Calculated properties

compound	symmetry	theory	result
CaLa2Se3	P-3m1	PBEsol	density of states N(E) averaged over approximately E_F ± 0.2 eV 0.428 states/eV per atom
LaRuC2	Cmcm	r²SCAN	unit cell dimension a 4.364 Å; lattice parameter b 9.843 Å; c-axis lattice parameter 5.340 Å; ρ 7.645 g/cm^3; mean nearest-neighbour distance 1.884 Å; shortest Ru nearest-neighbour distance 2.152 Å